LDA predicts that Mg substituting for Ag (site 3 of 3) in Ag3Sb [Pmm2] (1 in 24) has a mean distance between the dopant and its 12 nearest neighbours of 2.976 angstrom and a per-atom volume change ΔV/V0 of 0.419 %.
PBE gives a (100) slab of Al1 In2 N3 (around 10 Å in thickness, indices relative to the ordered structure's axes) a lattice constant a of 5.500 angstrom, a lattice parameter b of 5.924 angstrom, a mean nearest-neighbour distance of 1.980 angstrom and a vertical distance between the top and bottom atoms of 8.352 angstrom.